Formula, Space group, Case, Theory, Remark, Result
Mo6IrPt, "Pm-3, no. 200", -, r2SCAN, -, N(E) within ~0.4 eV of E_F 1.020 states/eV per atom
ordered Hf0.5Zr0.25Ti0.25Si, "Pm, no. 6", -, PBEsol, -, unit-cell parameter a 5.174 Å; b 3.727 Å; lattice constant c 6.780 Å
PbSi4CGe4, "Imm2, no. 44", "Sb at the Ge position (Sb_Ge) (site 1 of 4), 5% Sb doping", r2SCAN+rVV10, -, N(E) within ~0.4 eV of E_F 0.159 states/eV per atom
(111) L12 PtNi3 surface, "Pm-3m, no. 221", 6.3 Å thick layer, PBE, doubtful, N(E) within ~0.2 eV of E_F 1.819 states/eV per atom; spin polarization near E_F -75.35 %